Calculated properties

HfAu$_4$Cd (C2/m), in the HfAu$_4$Zn lattice
functional: r2SCAN meta-GGA
electronic density of states near the Fermi level (within about 0.2 eV): 0.290 states/eV per atom
polycrystalline shear modulus in the Voigt-Reuss-Hill approximation: 47.39 GPa
Young's modulus E in the Hill approximation: 130.9 GPa
Poisson's ratio (Voigt–Reuss–Hill average): 0.382
longitudinal acoustic velocity (polycrystalline average): 3.804 km s⁻¹
aggregate shear-wave velocity V$_S$: 1.665 km s⁻¹

MgZnLa$_2$Al$_2$ (Immm)
functional: SOGGA
electronic density of states near the Fermi level (within about 0.2 eV): 0.945 states/eV per atom

Mg$_2$La$_2$Sb$_2$C (I4/mmm)
functional: HSE06 hybrid DFT
electronic density of states near the Fermi level (within about 0.2 eV): 0.081 states/eV per atom
polycrystalline shear modulus in the Voigt-Reuss-Hill approximation: 39.46 GPa
Young's modulus E in the Hill approximation: 96.59 GPa
elastic tensor component C$_{11}$: 118.9 GPa
elastic tensor component C$_{12}$: 57.00 GPa
elastic tensor component C$_{13}$: 20.48 GPa

Hf$_2$VSe$_4$Te$_2$ (C2/m), at 1.5 gigapascals
functional: r2SCAN+D3(BJ)
electronic density of states near the Fermi level (within about 0.2 eV): 0.330 states/eV per atom
degree of spin polarisation around E$_F$: 46.44 %
largest on-site spin moment: 1.673 Bohr magnetons